We ran r²SCAN on N in place of Si at the interface of SiO2 on Si(111), abrupt model (1.95×10¹⁴ per cm²) (remark: another sort of site lies lower; an idealized interface; this method failed its lab check) and found that its segregation energy (from the interior of Si) is -1.05 eV.

When substitutional As at the SiO2/Si(111) interface, Si site, abrupt interface model (1.95×10¹⁴ atoms/cm²) is calculated with HSE06 (remark: an idealized interface; this method failed its lab check), the segregation energy (from the interior of Si) is -0.09 eV.

We ran r²SCAN on Al in place of Si at the interface of Er3Si5(11-21) on Si(001) (1.69×10¹⁴ per cm²) (remark: another sort of site lies lower; an idealized interface; this method failed its lab check) and found that its segregation energy (from the interior of Si) is -1.03 eV, its segregation energy (from the interior of Er3Si5) is 0.13 eV, its partition energy (inside Er3Si5 less inside Si) is -1.16 eV and its shift of the electron barrier (doped less clean) is -0.04 eV.

When Ge in place of Si at the interface of Er3Si5(11-21) on Si(001) (1.69×10¹⁴ per cm²) is calculated with HSE06 (remark: an idealized interface; the same calculation in r2SCAN failed its lab check), the segregation energy (from the interior of Si) is -0.24 eV, the segregation energy (from the interior of Er3Si5) is -0.19 eV and the partition energy (inside Er3Si5 less inside Si) is -0.05 eV.

When B in place of Si at the interface of CoSi2(111) on Si(111), type B (1.95×10¹⁴ per cm²) is calculated with r²SCAN (remark: another sort of site lies lower; the contact is strongly strained; a lone dopant may differ; an idealized interface; this method failed its lab check), the segregation energy (from the interior of Si) is -0.18 eV, the segregation energy (from the interior of CoSi2) is -0.64 eV and the partition energy (inside CoSi2 less inside Si) is 0.46 eV.

We ran r²SCAN on O interstitial at the ZrSi2/Si interface with ZrSi2(010) ∥ Si(001) (1.69×10¹⁴ atoms/cm²) (remark: the contact is strongly strained; an idealized interface; this method failed its lab check) and found that its segregation energy (from the interior of Si) is -0.22 eV, its segregation energy (from the interior of ZrSi2) is -0.93 eV and its partition energy (inside ZrSi2 less inside Si) is 0.71 eV.

We ran r²SCAN on Se in place of As at the interface of Al(001) on GaAs(001), ending in As (1.56×10¹⁴ per cm²) (remark: the reference site may not be converged; an idealized interface; this method failed its lab check on Si and Ge) and found that its segregation energy (from the interior of GaAs) is -0.95 eV.

We ran HSE06 on P-doped PtSi(110)/Si(111) interface (P on Si site) (1.3×10¹⁴ atoms/cm²) (remark: an idealized interface; the same calculation in r2SCAN failed its lab check) and found that its segregation energy (from the interior of Si) is -0.61 eV, its segregation energy (from the interior of PtSi) is -1.23 eV, its partition energy (inside PtSi less inside Si) is 0.62 eV and its shift of the electron barrier (doped less clean) is -0.45 eV.

We ran r²SCAN on O interstitial at the C54-TiSi2(111)/Si(001) interface (1.12×10¹⁴ atoms/cm²) (remark: an idealized interface; this method failed its lab check) and found that its segregation energy (from the interior of Si) is -0.83 eV, its segregation energy (from the interior of C54-TiSi2) is -2.47 eV, its partition energy (inside C54-TiSi2 less inside Si) is 1.64 eV and its shift of the electron barrier (doped less clean) is -0.03 eV.

When iron sitting on aluminum or gallium sites where the Al0.25Ga0.75N layer meets the underlying GaN(0001) (2.85×10¹⁴ atoms/cm²) is calculated with r²SCAN, the segregation energy (from the interior of GaN) is -0.01 eV, the segregation energy (from the interior of Al0.25Ga0.75N) is 0.00 eV, the partition energy (inside Al0.25Ga0.75N less inside GaN) is -0.01 eV and the shift of the band offsets (Al0.25Ga0.75N less GaN) is 0.01 eV.

When interstitial H at the type-B CoSi2(111)/Si(111) interface (0.65×10¹⁴ atoms/cm²) is calculated with r²SCAN (remark: the contact is strongly strained; an idealized interface; this method failed its lab check), the segregation energy (from the interior of Si) is -1.31 eV and the segregation energy (from the interior of CoSi2) is -0.57 eV.

We ran r²SCAN on B in place of Si at the interface of Pt2Si(001) on Si(001) (0.84×10¹⁴ per cm²) (remark: the contact is strongly strained; the reference site may not be converged; an idealized interface; this method failed its lab check) and found that its segregation energy (from the interior of Si) is -0.32 eV and its segregation energy (from the interior of Pt2Si) is -1.34 eV.

When Sn-doped NiSi(101)/Si(111) interface (Sn on Si site) (1.95×10¹⁴ atoms/cm²) is calculated with r²SCAN (remark: an idealized interface; this method failed its lab check), the segregation energy (from the interior of Si) is -0.54 eV, the segregation energy (from the interior of NiSi) is -1.06 eV, the partition energy (inside NiSi less inside Si) is 0.53 eV and the shift of the electron barrier (doped less clean) is -0.05 eV.

We ran r²SCAN on Sn_Si at the NiSi2(001)/Si(001) interface (1.69×10¹⁴ atoms/cm²) (remark: an idealized interface; this method failed its lab check) and found that its segregation energy (from the interior of Si) is -0.02 eV, its segregation energy (from the interior of NiSi2) is -0.80 eV, its partition energy (inside NiSi2 less inside Si) is 0.78 eV and its shift of the electron barrier (doped less clean) is -0.03 eV.

We ran HSE06 on Se_N at the AlN/GaN(0001) interface (2.85×10¹⁴ atoms/cm²) and found that its segregation energy (from the interior of GaN) is 0.00 eV, its segregation energy (from the interior of AlN) is -0.74 eV and its partition energy (inside AlN less inside GaN) is 0.74 eV.

We ran r²SCAN on Cl as an interstitial at the interface of In0.5Al0.5As on In0.5Ga0.5As(001) (1.44×10¹⁴ per cm²) and found that its segregation energy (from the interior of In0.5Ga0.5As) is -0.18 eV, its segregation energy (from the interior of In0.5Al0.5As) is -0.06 eV, its partition energy (inside In0.5Al0.5As less inside In0.5Ga0.5As) is -0.12 eV and its shift of the band offsets (In0.5Al0.5As less In0.5Ga0.5As) is -0.04 eV.

When N-doped TiSi(010)/Si(110) interface (N on Si site) (0.8×10¹⁴ atoms/cm²) is calculated with r²SCAN (remark: another sort of site lies lower; a nearly equal site gives another shift; the contact is strongly strained; an idealized interface; this method failed its lab check), the segregation energy (from the interior of Si) is -2.24 eV and the segregation energy (from the interior of TiSi) is -1.60 eV.

We ran r²SCAN on Na as an interstitial at the interface of Ge on Si0.25Ge0.75(001) (0.79×10¹⁴ per cm²) (remark: the alloy is an ordered stand-in) and found that its segregation energy (from the interior of Si0.25Ge0.75) is -0.02 eV and its segregation energy (from the interior of Ge) is -0.01 eV.

When indium sitting on aluminum or gallium sites where the Al0.5Ga0.5As layer meets the underlying GaAs(001) (1.56×10¹⁴ atoms/cm²) is calculated with HSE06, the segregation energy (from the interior of GaAs) is -0.04 eV, the segregation energy (from the interior of Al0.5Ga0.5As) is 0.02 eV, the partition energy (inside Al0.5Ga0.5As less inside GaAs) is -0.06 eV and the shift of the band offsets (Al0.5Ga0.5As less GaAs) is 0.00 eV.

We ran r²SCAN on B_Si at the NiSi2(110)/Si(110) interface (0.8×10¹⁴ atoms/cm²) (remark: a nearly equal site gives another shift; the reference site may not be converged; an idealized interface; this method failed its lab check) and found that its segregation energy (from the interior of Si) is -0.58 eV and its segregation energy (from the interior of NiSi2) is -1.25 eV.

When Cl_i at the Ge/Si(001) heterointerface (1.69×10¹⁴ atoms/cm²) is calculated with r²SCAN (remark: another sort of site lies lower), the segregation energy (from the interior of Si) is -0.04 eV.

When C54-TiSi2(311)/Si(111) interface with As substituted for Si (0.43×10¹⁴ atoms/cm²) is calculated with r²SCAN (remark: the contact is strongly strained; an idealized interface; this method failed its lab check), the segregation energy (from the interior of Si) is -0.72 eV and the segregation energy (from the interior of C54-TiSi2) is -0.18 eV.

We ran HSE06 on Ga-doped NiSi(010)/Si(001) interface (Ga on Si site) (1.69×10¹⁴ atoms/cm²) (remark: an idealized interface; the same calculation in r2SCAN failed its lab check) and found that its segregation energy (from the interior of Si) is -1.23 eV, its segregation energy (from the interior of NiSi) is -0.23 eV, its partition energy (inside NiSi less inside Si) is -0.99 eV and its shift of the electron barrier (doped less clean) is 0.03 eV.

When Al replacing Ge or Si at the interface between Ge and the Si(001) substrate (1.69×10¹⁴ atoms/cm²) is calculated with HSE06, the segregation energy (from the interior of Si) is -0.66 eV, the segregation energy (from the interior of Ge) is 0.10 eV and the partition energy (inside Ge less inside Si) is -0.77 eV.